| Crystal | System | Theory | Remark | Activation energy with respect to the adsorbed reactant [eV] | TS energy vs. separated reactants [eV] | Reverse barrier from the adsorbed products [eV] | Ea,overall incl. desorption (largest energy increase from any state to a later one) [eV] |
|---|---|---|---|---|---|---|---|
| α-cristobalite SiO₂(101) with 4.9 Q3 silanols (single Si-OH) per nm² | reaction O-Fe(C5H5)* + NH3 → O-Fe(NH2)* + CpH (co-reactant's ligand exchange; following O-H* + FeCp2 → O-Fe(C5H5)* + CpH; the grafted Fe is bonded to one O and one OH of the surface), 1.63 nm² surface cell | RPBE//r2SCAN+rVV10 | r2SCAN+rVV10 missed its lab check on barriers; a lower path may exist | 1.36 | 0.91 | 0.92 | 1.36 |